Simulation summary

formula  space group  method  remark  E<sub>f</sub> [eV/atom]  lab value
rhombohedral Be1 Hg2 Se5 Zn2  R3m  r2SCAN  -  -0.6  -
cubic Al2 O7 Si2  Fd-3m  optB88-vdW  doubtful: it includes the strain energy of another functional's geometry  -2.8  Al2 O7 Si2 (phase not stated): formation enthalpy -767.5 kcal/mol (298 K)
monoclinic Ge2 S1 Se3  Pm  LDA  doubtful: it includes the strain energy of another functional's geometry  -0.2  -
tetragonal N5 O2 Sc3 Ta2  I4/mmm  PBEsol  -  -1.7  -
monoclinic B1 Ga3 P2 Sb2  Cm  PBEsol  doubtful: it relaxed to a cell whose proportions differ from the given one's by over 8%  -0.1  -
trigonal Cd5 Mg1 Se4 Te2  P3m1  PET-OMat-S+D3(BJ) (machine-learned potential)  -  -0.6  -
monoclinic Te6 Ti1 V1 Zr1  Cm  PET-OMat-S (machine-learned potential)  doubtful: it includes the strain energy of another functional's geometry  -0.6  -
Fe2Co9Pd  P3m1  PBEsol  -  0.1  -
cubic Cu3 O12 W4 Y1  Im-3  HSE06  doubtful: it includes the strain energy of another functional's geometry  -1.6  -
cubic Al1 Mg2 Y1  Fm-3m  PET-OMAD-S (machine-learned potential)  -  -0.1  -
Mo3Se4Te2  P3m1  r2SCAN+D3(BJ)  -  -0.6  -
Mg2NiCu  Fm-3m  LDA  -  -0.1  -